(001)-oriented rock-salt zirconium mononitride surface (space group Fm-3m, cubic), film thickness 13.7 Å | r2SCAN+rVV10 (remark: doubtful: it includes the strain energy of another functional's geometry) | γ_surf 1.8 J m-2
TiSi (space group Cmmm), (010) surface, 16.5 Å film | DFT (PBE) (remark: doubtful: it includes the strain energy of another functional's geometry) | γ_surf 1.1 J m-2
(11-20)-oriented ordered CdS0.5Se0.5 surface (space group P3m1, trigonal), film thickness 8.6 Å | DFT (PBE) | γ_surf 0.3 J m-2
(010)-oriented BaNCSCl surface (space group P21/m, monoclinic), film thickness 6.9 Å | DFT (PBEsol) | γ_surf 0.3 J m-2
(010)-oriented ordered MoAs0.5P0.5 surface (space group Pmc21, orthorhombic), film thickness 6.4 Å | PET-MAD-S 1.6 (machine-learned potential) | γ_surf 2.3 J m-2
(110)-oriented rock-salt aluminum nitride surface, film thickness 4.3 Å | MEAM (force field) | γ_surf 2.8 J m-2
(0001)-oriented hexagonal sodium phosphide surface, film thickness 8.8 Å | DFT (PBEsol) | γ_surf 0.4 J m-2
(11-20)-oriented ordered In0.6Ga0.2Al0.2P surface (space group R3m, rhombohedral), film thickness 8.1 Å | DFT (PBEsol) | γ_surf 0.7 J m-2
(001)-oriented Al2Cu surface (space group Immm, orthorhombic), film thickness 4.1 Å | PW91 (remark: doubtful: it includes the strain energy of another functional's geometry) | γ_surf 0.9 J m-2
HfN (space group P63/mmc), (10-10) surface, 5.5 Å film | PET-OMAD-S (machine-learned potential) | γ_surf 1.9 J m-2
tin carbide (SnC) (space group Pnnm, orthorhombic), (001) face, film thickness 5.3 Å | DFT (PBEsol) | γ_surf 0.8 J m-2
(100)-oriented Y3Au2 surface (space group P4/mbm, tetragonal), film thickness 4.0 Å | MACE-MPA-0 (machine-learned potential) | γ_surf 1.0 J m-2
(100)-oriented HfPtGe2 surface (space group Pmn21, orthorhombic), film thickness 3.8 Å | r2SCAN meta-GGA (remark: doubtful: it includes the strain energy of another functional's geometry) | γ_surf 1.3 J m-2
(110)-oriented rock-salt lead(II) selenide surface (space group Fm-3m, cubic), film thickness 6.6 Å | PET-OMAD-S (machine-learned potential) | γ_surf 0.6 J m-2
(111)-oriented γ′-TaCo3 surface, film thickness 6.2 Å | WC (remark: doubtful: it includes the strain energy of another functional's geometry) | γ_surf 3.3 J m-2
(0001)-oriented beta-silicon nitride surface (space group P63/m, hexagonal), film thickness 7.3 Å | PW91 (remark: doubtful: it includes the strain energy of another functional's geometry) | γ_surf 2.7 J m-2 [lab value: Si3N4 (phase not stated): mean surface energy 1.8 J/m² (powder, clean, not oxidised)]
(110)-oriented L10 iron palladium surface (space group P4/mmm, tetragonal), film thickness 9.4 Å | BLYP (remark: doubtful: it includes the strain energy of another functional's geometry) | γ_surf 1.3 J m-2
(010)-oriented ordered Mg0.5Zn0.5O surface (space group Cmmm, orthorhombic), film thickness 3.9 Å | DFT (PBE) (remark: doubtful: it includes the strain energy of another functional's geometry) | γ_surf 3.2 J m-2
rock-salt TiC (space group Fm-3m), (001) surface, 8.6 Å film | PET-OMAD-S (machine-learned potential) | γ_surf 2.0 J m-2 [lab value: TiC (Fm-3m): mean surface energy 1.19 J/m² (polycrystal)]
LaIrP (space group I41md), (110) surface, 5.8 Å film | DFT (PBEsol) | γ_surf 1.2 J m-2
(110)-oriented beta-NiMn surface, film thickness 4.1 Å | DFT (PBEsol) (remark: doubtful: it includes the strain energy of another functional's geometry) | γ_surf 2.0 J m-2
(001)-oriented Al4GeO8 surface (space group C2/m, monoclinic), film thickness 15.2 Å | MACE-MPA-0 (machine-learned potential) | γ_surf 1.3 J m-2
(100)-oriented PtNiGe2 surface (space group Pmn21, orthorhombic), film thickness 5.4 Å | DFT (PBE) (remark: doubtful: it includes the strain energy of another functional's geometry) | γ_surf 1.2 J m-2
(110)-oriented TiNbRuAl2 surface (space group I4mm, tetragonal), film thickness 8.7 Å | DFT (PBEsol) | γ_surf 2.0 J m-2